Simulation summary

- graphite (C) (P6₃/mmc, #194), ε_[11̄00] = +2%, uniaxial: HISS calculated Eg 0.00 eV [lab value: unstrained C (graphite, P63/mmc): band gap 0.0 eV (0 K)]
- LiK2AgO2 (I4/mmm): HSE12s calculated Eg 3.22 eV